{"compound": "SrS3 (strontium trisulfide)", "space_group": "Aea2, #41", "system": "(100) facet, film thickness 10.1 Å", "method": "r²SCAN", "electron affinity [eV]": 3.32}